Simulation summary

[r2SCAN] baddeleyite-type HfO2, B substituting for Hf, charge +3, B relaxed off the site, like an interstitial beside a vacancy: B–O distance (7th nearest O among the neighbors of B and of its original site) = 3.28 Å, longitudinal spring constant between boron and its 7th nearest oxygen atom among the neighbors of its relaxed and initial positions = -0.7 eV/Å²